the monoclinic AgSb3Sn2 (111) surface in Cc was studied in r2SCAN+rVV10 (remark: perhaps lowered by a distortion), where its E_surf equals 0.58 J/m².

rhombohedral KPt2S3 in R-3m was studied in optB86b-vdW, where its crystallographic density D_x equals 6.39 g/cm3 and its decomposition energy (negative if stable) equals -33 meV atom⁻¹. Experiment gives KPt2S3 (phase not stated) a density of 6.44 g/cm³ (288 K).

orthorhombic Cu3O4 in Cmmm was studied in r2SCAN+U, where its maximum local magnetic moment equals 0.33 μB, its net magnetization equals 0.13 T, its abs(P(E_F)) equals 100 % and its energetic preference for ferromagnetism over the lowest-lying alternative ordering equals 5 meV per magnetic atom.

orthorhombic In2N4SnZn in Pmn21 was studied in r2SCAN+rVV10, where its crystallographic density D_x equals 6.78 g/cm3, its decomposition energy (negative if stable) equals 6 meV atom⁻¹ and its energy of cohesion equals 3.85 eV per atom.

Tl4TiSnO6 in P-1 was studied in r2SCAN+U, where its bulk modulus B_0 equals 32 GPa.

Within DFT-r2SCAN, the orthorhombic HfOZr2 (103) surface in Pnna is found to have an E_vac − E_F of 3.62 eV.

Within Ziman's formula (on r2SCAN's electron-phonon coupling, with PBEsol's spin-orbit correction), orthorhombic C3Hf4 in Cmmm (spin-orbit: if heavy) is found to have a temperature coefficient of the phonon-limited resistivity at 300 K (r2SCAN, with any spin-orbit correction) of 0.466 % per K.

Within phonons alone in r2SCAN, at 300 K, rhombohedral C2Y3 in R-3m (spin-orbit: if heavy) is found to have a phonon-limited electrical resistivity at 300 K of 30.78 μΩ cm and a conduction-electron mean free path at 300 K calculated with r2SCAN plus any correction for spin-orbit interaction of 14.3 nm.

Within DFT-r2SCAN, hexagonal AlSiY in P-6m2 is found to have a crystallographic density D_x of 3.97 g/cm3, a decomposition energy (negative if stable) of 7 meV atom⁻¹, an energy of cohesion of 4.79 eV per atom and a N(E_F) of 0.12 per eV per atom.

orthorhombic CuO2Pt in Pmna was studied in r2SCAN+U, where its volume equals 11.8 A^3/atom.

Within r2SCAN+rVV10, the trigonal Mg3Nb6O11 (0001) surface in P-3m1 is found to have an E_vac − E_F of 3.28 eV.

AgZnGaS3 in Cm was studied in DFT-r2SCAN, where its r2SCAN-BTE phonon thermal conductivity at 300 K, maximised over all directions equals 3.73 W/m-K, its isotope-pure κ_ph at T = 300 K, averaged over directions (BTE, r2SCAN) equals 3.18 W/m-K, its four-phonon scattering rate of heat-carrying phonons normalized to their total rate at 300 K (Boltzmann equation, r2SCAN functional) equals 27.3 %, its mean free path above which phonons carry half of the heat at 300 K (Boltzmann transport, r²SCAN) equals 94.4 nm, its κ_L along a at 300 K (BTE, r2SCAN) equals 2.72 W/m-K and its component of the lattice thermal conductivity tensor along b at 300 K (DFT-r2SCAN, BTE) equals 3.73 W/m-K.